Calculated properties

Sn$_{2}$PtS$_{2}$Se$_{4}$, atomically thin sheet, biaxially strained in plane by +1.6% by PBEsol -> theoretical energy band gap 1.08 eV